DFT results

Crystal	Symmetry	Case	Method	Remark	Surface energy [J m-2]
Sc₅Sb₄S	I4/mmm	(110) surface plane, 5.7 Å film	PBEsol	-	0.57
Pd₆InBi₂	P6̄2m	(101̄0) surface plane, 6.5 Å film	PBEsol	-	1.09
CuSnBiTe₃	P2₁/m	(110) surface plane, 7.7 Å film	PBEsol	-	0.28
Mg₅La₂Sc	I4/mmm	(100) surface plane, 12.5 Å film	PBEsol	doubtful: the cell's symmetry or starting geometry may have kept it from a lower structure	0.92
ordered In₀.₂₅Al₀.₇₅P₀.₂₅As₀.₇₅	P3m1	(112̄0) surface plane, 10.1 Å film	CHGNet 0.3.0+D3(BJ) (machine-learned potential)	-	0.55
NaRuBi2O6	P21/c	(001) surface, 12.0 Å film	r2SCAN	not the ground state	0.77
La₂Rh₂In	P4/mbm	(100) surface plane, 7.6 Å film	r2SCAN	-	0.96
V₄Cr₅	I4/mmm	(110) surface plane, 6.1 Å film	mBEEF	doubtful: it includes the strain energy of another functional's geometry	3.07
Zr₄Co	Ibam	(010) surface plane, 12.6 Å film	HSE06	doubtful: it includes the strain energy of another functional's geometry	1.60
SrCaAg	C2/m	(010) surface plane, 8.7 Å film	HSE06	doubtful: it includes the strain energy of another functional's geometry	0.52
ordered In₀.₅Ga₀.₅S₀.₅Se₀.₅	P2/m	(100) surface plane, 18.9 Å film	HSE06	doubtful: it includes the strain energy of another functional's geometry	0.41
CsSnSb	C2/m	(010) surface plane, 8.9 Å film	r2SCAN	-	0.29
BeZnTe₂	I4̄2d	(110) surface plane, 8.3 Å film	TM	doubtful: it includes the strain energy of another functional's geometry	0.43
ThAsS	P4/nmm	(100) surface plane, 4.0 Å film	r2SCAN+SOC	doubtful: it includes the strain energy of another functional's geometry	0.85
oP10-CrB₄	-	(001) surface plane, 4.2 Å film	HSE06	doubtful: it includes the strain energy of another functional's geometry	3.10
Na2US3	C2/m	(010) surface, 5.9 Å film	MACE-MPA-0 (machine-learned potential)	-	0.96